First-principles data

Calculations on tetragonal lithium silver gold iodide Li2AgAuI4 (space group I-42m) with r²SCAN+rVV10 shifted to the HSE06 gap yield an onset of direct absorption at 1 per μm of 2.98 eV, a calculated onset above band gap of 0.04 eV, an onset of direct absorption at 10 per μm of 3.83 eV, a direct absorption at 589 nm of 0.00 per μm and an efficiency of an ideal solar cell 0.5 μm thick by direct absorption of 4.6 %.
Calculations on monoclinic titanium tantalum aluminum nitride Ti4Ta2Al3N3 (space group C2/c) with r2SCAN yield a states at the Fermi level of 0.29 per eV per atom.
With r2SCAN, we obtain for YZr5Ru6 (space group Cmmm) an elastic constant (C11) of 283 GPa, an elastic constant (C12) of 154 GPa, an elastic constant (C13) of 97.9 GPa, an elastic constant (C22) of 282 GPa, an elastic constant (C23) of 96.6 GPa and an elastic constant (C33) of 338 GPa.
Calculations on orthorhombic La2AgGeSe5 (space group Cmc21) with r²SCAN+rVV10 yield a formation energy of -1.37 eV/atom.